First-principles data

DFT (r2SCAN) predicts that iridium diffusion in the Rh lattice (remark: this method missed its lab check) has a migration barrier of the Ir_Rh–V_Rh complex of 2.29 eV.